DFT results

At the r2SCAN ΔSCF on r2SCAN+rVV10 geometries level, a C atom (in C4H9AlO; bonded to 3 H and C; one of 2 alike) of the adsorbed product of the step O-AlMe(OiPr)* + H → O-AlMe(OCMe2)* + H2 (earlier: AlMe2(OiPr) monomer binds at O-H and loses Me as CH4) on (101) surface of α-cristobalite SiO₂ with a single-silanol density of 4.9 nm⁻² (coverage 0.61 per nm²) (remark: its lab check passed, but had no case like this; the product may have lower forms) shows a binding energy E_b of the carbon 1s level with respect to the vacuum level of the surface without adsorbates (calibrated to one measured line) of 289.97 eV.